Computed values

W<sub>3</sub>Ti<sub>3</sub>C<sub>4</sub> (space group P3m1, No. 156) / PBEsol / density of states N(E) averaged over approximately E<sub>F</sub> ± 0.2 eV: 0.704 states/eV per atom
SnCd2STe2 (space group Imm2), on the lattice of SnGe2STe2 / HSE06 / calculated bandgap energy: 0.00 eV